alpha-cristobalite SiO2 (101) surface carrying 4.9 × 10¹⁴ single silanols/cm², band of the torsion of OH bonded to Hf (one mode per cell) at the reacting site before the step Hf-O-H* + ZnEt2 → Hf-O-ZnEt* + C2H6 (earlier: HfCl4 binds at O-H and loses Cl as HCl, then H2O replaces the grafted group's Cl with OH, releasing HCl (three times)), A_cell = 1.6 nm² by DFT-PBEsol (remark: not checked against measurements; less sure, as it couples to atoms that were held) → infrared intensity (per cell, field normal to the surface) 13 km/mol
amorphous InGaZnO4 slab bearing 6.9 OH per square nanometer of surface, band of the bend of OH bonded to two Zn (the higher in wavenumber of 2 such; one mode per cell) at the reacting site after the step O-H* + O-WF5* → (O)2WF4* + HF (earlier: WF6 binds at O-H and loses F as HF), A_cell = 1.2 nm² by r²SCAN+rVV10 (remark: not checked against measurements; one small patch, and a learned potential made the glass; the product may have lower forms) → infrared intensity (per cell, field normal to the surface) 8.4 km/mol
uncovered (110) face of molybdenum, band of the rock of CH3 bonded to C (mixed with the symmetric N-C stretch of CH bonded to two C and N; the 5th highest in wavenumber of 8 such; one mode per cell) at the reacting site after the step SiH3(NiPr2) → SiH3* + NiPr2*, A_cell = 1.1 nm² by r²SCAN+rVV10 (remark: not checked against measurements; the product may have lower forms) → infrared intensity (per cell, field normal to the surface) 1.7 km/mol
β-Si3N4(0001) with 6.0 NH2 and 6.0 NH per nm², band of the N-H stretch of NH bonded to two Si (one mode per cell) at the reacting site after the step N-H* + B2H6 → N-B2H5* + H2, 1.5 nm² cell by DFT-PBEsol (remark: not checked against measurements; the product may have lower forms; rough, from few k-points) → infrared intensity (per cell, summed over both in-plane directions) 35 km/mol
adsorbate-free Si(001)-(2x1), band of the Si-B stretch of BH2 bonded to Si (one mode per cell) at the reacting site after the step BH3(g) → BH2* + H* (at the two atoms of one dimer (bare Si and bare Si)), A_cell = 2.4 nm² by rev-vdW-DF2 (remark: not checked against measurements; the product may have lower forms) → infrared intensity (per cell, field normal to the surface) 1.0 km/mol
bare Ir(111), band of the rock of CH3 bonded to C (the 3rd highest in wavenumber of 3 such; 4 modes per cell) at the reacting site after the step ZnEt2 → ZnEt* + Et*, 1.0 nm² cell by rev-vdW-DF2 (remark: not checked against measurements; the product may have lower forms) → infrared intensity (per cell, field normal to the surface) 1.4 km/mol
OH-terminated monoclinic HfO2(001) (7.6 bridging OH nm⁻²), band of the O-H stretch of weakly hydrogen-bonded OH bonded to two Hf (the higher in wavenumber of 2 such; one mode per cell) at the reacting site after the step O-H* + (O)2HfCl2* → (O)3HfCl* + HCl (earlier: HfCl4 binds at O-H and loses Cl as HCl, then the grafted group loses Cl as HCl to another O-H; one surface proton had also moved), A_cell = 1.1 nm² by rev-vdW-DF2 (remark: not checked against measurements; the product may have lower forms) → infrared intensity (per cell, field normal to the surface) 21 km/mol
dimerized Ge(100) slab (2×1 reconstruction, one terminal H per dimer atom), band of the C-C stretch of CH3 bonded to C (mixed with the rock of CH3 bonded to C; the higher in wavenumber of 2 such; one mode per cell) at the reacting site after the step Ge-H* + Hf(NEtMe)4 → Ge-Hf(NEtMe)3* + HNEtMe, A_cell = 1.3 nm² by rev-vdW-DF2 (remark: not checked against measurements; the product may have lower forms) → infrared intensity (per cell, field normal to the surface) 2.6 km/mol
hydroxylated β-Ga2O3(010) slab carrying 5.8 bridging and 5.8 terminal OH groups per square nanometer, band of the antisymmetric Ga-O stretch of OH bonded to two Ga (mixed with the Ga-O stretch of OH bonded to Ga; 8 modes per cell), A_cell = 1.4 nm² by rev-vdW-DF2 (remark: not checked against measurements; less sure, as it couples to atoms that were held) → infrared intensity (per cell, field normal to the surface) 11 km/mol
Ru(0001), with a quarter layer of O in hcp hollows (2×2), band of the C-H stretch of CH bonded to two C and Pt (the higher in wavenumber of 2 such; 3 modes per cell) at the reacting site after the step Pt(MeCp)Me3 → Pt(MeCp)Me2* + Me*, A_cell = 1.0 nm² by DFT-PBEsol (remark: not checked against measurements; the product may have lower forms) → infrared intensity (per cell, field normal to the surface) 2.1 km/mol
GaN(10-10), with one F on each top Ga and one H on each top N, band of the antisymmetric Ga-N stretch of NH bonded to three Ga (11 modes per cell), 1.0 nm² cell by DFT-PBEsol (remark: not checked against measurements; less sure, as it couples to atoms that were held) → infrared intensity (per cell, field normal to the surface) 1.8 km/mol